Calculations on rhombohedral Na₂K₂ZnBi₂ (space group R3̄m, No. 166) with optB88-vdW yield an average electron effective mass of 0.14 m0.
With r²SCAN, we obtain for BaAu2AlGa (space group Pmm2) a density of states within about 0.2 eV of the Fermi energy of 0.559 states/eV per atom.
With LDA, we obtain for trigonal Hg₂SnS₂Te (space group P3m1, No. 156) a density of states within about 0.2 eV of the Fermi energy of 0.263 states/eV per atom.
With r2SCANh, we obtain for Zr2SnSSe5 (space group Cm) a computed E_gap of 0.69 eV.
Calculations on trigonal InAl₅SbAs₅ (space group P3m1, No. 156) (external pressure of 1 GPa) with PET-OMAD-S (machine-learned potential) yield a V/N of 24.3 Å3/atom.
Experimentally, TaC (cubic, Fm-3m) has a formation enthalpy of -142.7 kJ/mol (298 K). Calculations on hexagonal tantalum carbide (TaC) (space group P6₃/mmc, No. 194) with r²SCAN yield an enthalpy of formation of -0.58 eV per atom.
Calculations on monoclinic La₂TaNbN₄O₂ (space group Pm, No. 6) (with the lattice vectors of Y₂TaNbN₄O₂) with r²SCAN (remark: doubtful) yield an average electron effective mass of 0.88 m0.
Calculations on BaScAuTe3 (space group Cmcm) (-2.4% biaxial strain in the (001) plane, other dimensions held) with revPBE0 yield a computed E_gap of 1.47 eV.
Calculations on monoclinic Hf₂Zr₂RuRh₃ (space group Pm, No. 6) (Amm2-type order, 40% pairs of dissimilar atoms) with AM05 yield a computed E_gap of 0.00 eV.
With r²SCAN, we obtain for tetragonal Mg₃Hg₂S₅ (space group I4̄m2, No. 119) (with the lattice vectors of Mg₃Hg₂Se₅) an average nearest-neighbor distance of 2.603 Å and a mean bond length between the S site and its 4 nearest neighbours of 2.616 Å.
With MACE-MPA-0 (machine-learned potential), we obtain for orthorhombic Al₅P₂As₃ (space group Imm2, No. 44) a lowest zone-center optical phonon frequency (negative if imaginary) of 80.92 cm^-1.
With AM05, we obtain for monoclinic Zr₄PtSi₄ (space group C2/m, No. 12) (remark: doubtful: it includes the strain energy of another functional's geometry) an enthalpy of formation of -1.10 eV per atom.